First-principles data

- SiGe [Cm]: PW91 atomic volume 22.3 Å3/atom
- double perovskite Rb2AgSbCl6, +1.2% (111) biaxial strain: PET-MAD-S 1.6 (machine-learned potential) atomic volume 30.3 Å3/atom
- ordered Sn0.5Ge2Si0.5N4 [C2/m, #12]: PET-OMAD-S (machine-learned potential) atomic volume 10.2 Å3/atom
- WRu [P4/mmm]: PET-MAD-S 1.6 (machine-learned potential) atomic volume 14.8 Å3/atom
- ordered SnS1.5Se0.5 [P3m1, #156]: PBE+D3(BJ) atomic volume 23.2 Å3/atom
- SnGe6Pb [P3m1, #156], +2.25% (0001) biaxial strain: r²SCAN atomic volume 27.5 Å3/atom
- ordered Hf0.25Zr0.75S2 [P-42m, #111]: SevenNet-0 (machine-learned potential) atomic volume 20.6 Å3/atom
- TiCoNi2Al2 [Amm2, #38]: EAM (force field) (remark: doubtful: it relaxed to a cell whose proportions differ from the given one's by over 8%) atomic volume 14.0 Å3/atom
- MgCuNF [P3m1, #156]: SevenNet-0 (machine-learned potential) atomic volume 13.7 Å3/atom
- ordered Cd0.4Zn0.6O [R3m, #160]: GGA-PBEsol atomic volume 13.5 Å3/atom
- CoCuSn2 [P-3m1, #164], -2.4% (11-20) biaxial strain: PET-OMat-S (machine-learned potential) atomic volume 17.7 Å3/atom
- FeTeS [P21/c], +1% uniaxial strain along [010]: PET-OMAD-S (machine-learned potential) atomic volume 16.8 Å3/atom
- AlB5N6 [Amm2, #38]: GFN1-xTB (tight binding) (remark: doubtful: it relaxed to a cell whose proportions differ from the given one's by over 8%) atomic volume 10.9 Å3/atom
- RbN2 [I4/mmm, #139], -1.5% (100) biaxial strain: PET-OMat-S (machine-learned potential) atomic volume 22.7 Å3/atom
- Ba2SnTiO6 [P4/mmm, #123], initially P4/mmm: r²SCAN atomic volume 13.4 Å3/atom
- TiWO5 [I4mm, #107]: PET-OMAD-S+D3(BJ) (machine-learned potential) atomic volume 17.2 Å3/atom